According to PBEsol on r2SCAN geometries, substitutional Re on the Ni site in amorphous Ni50Zr50 (sample mean, one value per site) (remark: not checked against measurements; a learned potential made the glass; only 1 site gave a value; sites were chosen for an easy hop of the host's atom) has an impurity–vacancy binding energy with a neighboring V_Ni (positive values mean attraction) of -0.22 eV and a vacancy exchange barrier with a neighboring Ni vacancy of 0.66 eV. At the PBEsol on r2SCAN geometries level, substitutional Hf on the Ni site in amorphous Ni55W45 (sample mean, one value per site) (remark: not checked against measurements; a learned potential made the glass; some hops differ from the host atom's; only 2 sites gave a value; sites were chosen for an easy hop of the host's atom) shows an impurity–vacancy binding energy with a neighboring V_Ni (positive values mean attraction) of 0.24 eV. According to RPBE on r2SCAN geometries, substitutional W on the Ni site in amorphous Ni50Zr50 (sample mean, one value per site) (remark: not checked against measurements; a learned potential made the glass; only 1 site gave a value; sites were chosen for an easy hop of the host's atom) has an impurity–vacancy binding energy with a neighboring V_Ni (positive values mean attraction) of -0.22 eV and a vacancy exchange barrier with a neighboring Ni vacancy of 0.62 eV. According to r2SCAN, Pt on Ni's site in amorphous Ni50Ta50 (mean over sites) (remark: not checked against measurements; a learned potential made the glass; only 2 sites gave a value; sites were chosen for an easy hop of the host's atom) has an impurity–vacancy binding energy with a neighboring V_Ni (positive values mean attraction) of 0.29 eV and a vacancy exchange barrier with a neighboring Ni vacancy of 1.79 eV.